Simulation summary

[PBE0] Li2O (lithia) (Fm-3m): theoretical direct gap E_g,dir = 7.835 eV
[PBEsol0] rock-salt BaS (Fm-3m), at 1.5 GPa: theoretical direct gap E_g,dir = 3.735 eV; vs measured: BaS (NaCl structure, Fm-3m) at ambient pressure: smallest direct gap = 3.94 eV (2 K, at X)